Simulation summary

Q: What does HSE06 on r²SCAN+rVV10 geometries give for a 4-layer stack of MoS2 in AbA BcB CaC AbA stacking (sites lettered from the bottom, anions in capitals) (remark: not checked against measurements)?
A: The proportion of the conduction-band-edge state localised in layer 1 from the bottom is 100 %, the proportion of the conduction-band-edge state localised in layer 2 from the bottom is 0.00 %, the proportion of the conduction-band-edge state localised in layer 3 from the bottom is 0.00 % and the proportion of the conduction-band-edge state localised in layer 4 from the bottom is 0.00 %.

Task: estimate the DFT (r2SCAN) result for an O atom (bonded to 1 Ga and 2 Zn; to 1 In, 1 Ga and 2 Zn without the defect; 2.52 Å from the defect) at an O vacancy (charge +2; the missing O was bonded to 1 Ga and 2 Zn; nearest metals Zn at 2.2 Å, Zn at 2.4 Å, Ga at 2.5 Å, Ga at 2.7 Å and Ga at 2.7 Å) in a-InGaZnO4 model prepared by cooling at 270 K/ps (remark: not checked against measurements; a learned potential made the glass; includes a lasting rearrangement of the glass; without the cell's charged background, about 0.2 eV higher per unit of positive charge; with the core hole its sign may differ).
Answer: O 1s XPS binding energy shift (initial-state approximation) referenced to the mean of all O sites in the defect-free film 0.22 eV and initial-state O 1s core-level binding energy shift relative to the same atom in the defect-free structure 0.11 eV